Calculated properties

r2SCAN+rVV10 predicts that the reaction Ta-N + NH3 → Ta-NH2 + H-N of one molecule with one Ta-N bond in Ta3N5 in the amorphous state (at one 2.2 Å bond picked for a low transition state and for a low product, with the attacked Ta bonded to 6 N, and the leaving N to 3 Ta at angles of 94° and 172° to the bond, with the molecule beside it, before it reacts) (remark: a learned potential made the glass; other bonds change too) has a partial charge of the attacked tantalum from Bader analysis of 2.59 e, a net Bader charge on the departing N of -1.49 e, an AIM charge on the nitrogen atom from the reactant molecule of -1.38 e and a net atomic charge of the transferred H from Bader analysis of 0.48 e.